When an isolated slab with 6 metal-atom layers built from bulk ferroelectric Pca21 HfO2 in the (001) orientation (c-axis polarization, 1×2 cell (52 Å²) containing 1 O vacancy and 2 La in place of Hf, the dopants in the outermost cation plane on the P− side, with 2 OH⁻ adsorbed on P+ and 2 H⁺ on P−) is calculated with r²SCAN+rVV10 (remark: not checked against measurements; includes a lasting rearrangement of the host), the La dissolution energy from hexagonal-phase La2O3, with monoclinic HfO2 as by-product is -0.883 eV per La.

When an isolated slab with 6 metal-atom layers built from bulk ferroelectric Pca21 Hf0.5Zr0.5O2 in the (100) orientation (polar axis c, Hf and Zr in alternate planes, 1×2 cell, bare, doped with 2 La for Hf and 1 O vacancy per 51 Å² cell, dopants in the outermost cation layer at the face with the lower vacuum level before doping) is calculated with r²SCAN on r²SCAN+rVV10 geometries (remark: not checked against measurements; the doped film is only metastable), the La dissolution energy from hexagonal-phase La2O3, with monoclinic HfO2 as by-product is -0.439 eV per La and the vacuum-level shift on doping at the face where the level was initially higher minus that at the face where it was initially lower is 1.92 eV.